Calculated properties

Ca5Zn2Sb (calcium zinc antimonide) (space group Fmmm), neutral missing Ca atom (14-fold site), cell size N_atoms = 32
functional: GGA-PBEsol
density of states N(E) averaged over approximately EF ± 0.4 eV: 0.846 states/eV per atom

RbCuTe3 (rubidium copper telluride) (space group C2/c)
functional: GGA-PBEsol
density of states N(E) averaged over approximately EF ± 0.4 eV: 0.384 states/eV per atom

Au-Cu-Zn compound AuCu2Zn (space group P4/mmm), neutral missing Cu atom, cell size N_atoms = 32
functional: HSE
density of states N(E) averaged over approximately EF ± 0.4 eV: 0.240 states/eV per atom

MgZr2N3 (space group Pnma)
functional: r2SCAN+SOC
density of states N(E) averaged over approximately EF ± 0.4 eV: 0.164 states/eV per atom

Nb-Au compound Nb5Au2 (space group I4/mmm), neutral missing Au atom, cell size N_atoms = 35
functional: vdW-DF2
density of states N(E) averaged over approximately EF ± 0.4 eV: 0.954 states/eV per atom

Y4CoIrPd (space group P2/m)
functional: HSE
density of states N(E) averaged over approximately EF ± 0.4 eV: 0.430 states/eV per atom
enthalpy of mixing ΔH_mix from the R-3m end members Y4Ir2Pd and Y4Co2Pd: 2.568 meV atom⁻¹

Rh-Ga compound Rh3Ga5 (space group P-1), Ge atom occupying a Ga lattice site (site 3 of 5), 1 in every 20 substituted
functional: HSE
density of states N(E) averaged over approximately EF ± 0.4 eV: 0.233 states/eV per atom

Sc2Ni2Si (scandium nickel silicide) (space group Immm), Ga atom occupying a Si lattice site, 25% Ga doping
functional: GGA-PBEsol
density of states N(E) averaged over approximately EF ± 0.4 eV: 0.750 states/eV per atom

Ca-Zn-In-Ga compound Ca2Zn3InGa4 (space group C222), Zr atom occupying a Ca lattice site, 1 in every 6 substituted
functional: HSE
density of states N(E) averaged over approximately EF ± 0.4 eV: 0.216 states/eV per atom

Ti2ZnN (space group P63/mmc), Nb substituting for Ti, 1 in 16
functional: r2SCAN+rVV10
density of states N(E) averaged over approximately EF ± 0.4 eV: 0.490 states/eV per atom

Ca3IrIn3Ge2 (calcium iridium indium germanide) (space group P31m)
functional: r2SCAN+rVV10
density of states N(E) averaged over approximately EF ± 0.4 eV: 0.488 states/eV per atom

Ba2CuN2 (space group I4/mmm), neutral Cu vacancy, 25-atom cell
functional: LDA
density of states N(E) averaged over approximately EF ± 0.4 eV: 0.751 states/eV per atom

hexagonal ditungsten trinitride
functional: SG4
density of states N(E) averaged over approximately EF ± 0.4 eV: 0.389 states/eV per atom

Ag4Sr2SbAs3 (space group C222)
functional: LDA
density of states N(E) averaged over approximately EF ± 0.4 eV: 0.250 states/eV per atom

Ta-Nb-W compound Ta4NbW11 (space group P-4m2), neutral missing W atom (site 1 of 7), cell size N_atoms = 32
functional: HISS
density of states N(E) averaged over approximately EF ± 0.4 eV: 0.490 states/eV per atom

Ca-Ag compound Ca5Ag (space group C2/m)
functional: r2SCAN+SOC
density of states N(E) averaged over approximately EF ± 0.4 eV: 1.006 states/eV per atom

TaWGe2Si2 (space group P4/mmm)
functional: r2SCAN+SOC
density of states N(E) averaged over approximately EF ± 0.4 eV: 0.225 states/eV per atom

BiSb2GaTe6 (space group P1)
functional: rVV10
density of states N(E) averaged over approximately EF ± 0.4 eV: 0.191 states/eV per atom

Hf3Ti2VN6 (hafnium titanium vanadium nitride) (space group P3m1), neutral missing N atom (site 4 of 6), cell size N_atoms = 48
functional: r2SCAN+rVV10
remark: doubtful: the cells may be in different spin or electronic states, so their differences needn't come from the stated change
density of states N(E) averaged over approximately EF ± 0.4 eV: 0.432 states/eV per atom
total spin magnetic moment of the cell: 6.909 μ_B

Sr2IrCuO6 (space group I4/m), Mn substituting for Cu, 1 in 5
functional: GGA-PBEsol
remark: not the ground state
density of states N(E) averaged over approximately EF ± 0.4 eV: 0.508 states/eV per atom
spin polarization around the Fermi energy: 0.90 %
total spin magnetic moment of the cell: 19.24 μ_B
largest atomic spin magnetic moment: 2.691 μ_B

VCr2AlB4 (vanadium chromium aluminum boride) (space group Pmmm), W atom occupying a vanadium lattice site, 1 in every 4 substituted
functional: optB86b-vdW
density of states N(E) averaged over approximately EF ± 0.4 eV: 0.390 states/eV per atom

Cs2MoBr6 (cesium molybdenum bromide) (space group Fm-3m), neutral missing Br atom, cell size N_atoms = 36
functional: r2SCAN+D3(BJ)-ATM
density of states N(E) averaged over approximately EF ± 0.4 eV: 0.350 states/eV per atom
spin polarization around the Fermi energy: 99.97 %
total spin magnetic moment of the cell: 9 μ_B
largest atomic spin magnetic moment: 1.941 μ_B

Ba2Pd4AuGe3 (barium palladium gold germanide) (space group P-4m2)
functional: optPBE-vdW
density of states N(E) averaged over approximately EF ± 0.4 eV: 0.526 states/eV per atom

CaFe2BiO6 (space group R3), Ru substituting for Fe (site 2 of 2), 1 in 8
functional: r²SCAN
density of states N(E) averaged over approximately EF ± 0.4 eV: 0.182 states/eV per atom
spin polarization around the Fermi energy: 3.48 %
largest atomic spin magnetic moment: 3.854 μ_B

TaNb2N3 (space group Imm2), neutral Ta vacancy, 24-atom cell
functional: GGA-PBEsol
density of states N(E) averaged over approximately EF ± 0.4 eV: 0.291 states/eV per atom

Hf-Ti-In compound Hf9TiIn2 (space group P4/mmm), neutral H interstitial, cell size N_atoms = 24
functional: HISS
density of states N(E) averaged over approximately EF ± 0.4 eV: 0.712 states/eV per atom

Y-Ag-Al compound YAg8Al4 (space group C2/m), Tl atom occupying an Al lattice site, 1 in every 8 substituted
functional: HSE
density of states N(E) averaged over approximately EF ± 0.4 eV: 0.286 states/eV per atom

MgTa3Fe8 (space group P3m1), neutral Ta vacancy (next to 12 Fe and 4 Ta), 36-atom cell
functional: GGA-PBEsol
density of states N(E) averaged over approximately EF ± 0.4 eV: 1.099 states/eV per atom
spin polarization around the Fermi energy: -1.36 %
largest atomic spin magnetic moment: 1.459 μ_B

InAlS2 (space group I4/mcm)
functional: r2SCAN+SOC
density of states N(E) averaged over approximately EF ± 0.4 eV: 0.083 states/eV per atom

MgNi2Sb (space group Fm-3m), Ag substituting for Ni, 1 in 16
functional: LDA
density of states N(E) averaged over approximately EF ± 0.4 eV: 0.459 states/eV per atom

Sr-Ca-Au compound Sr2CaAu2 (space group P4/mbm), neutral missing Sr atom, cell size N_atoms = 40
functional: GGA-PBEsol
density of states N(E) averaged over approximately EF ± 0.4 eV: 0.581 states/eV per atom

SrNiSnGe2 (strontium nickel tin germanide) (space group I4mm)
functional: GGA-PBEsol
density of states N(E) averaged over approximately EF ± 0.4 eV: 0.358 states/eV per atom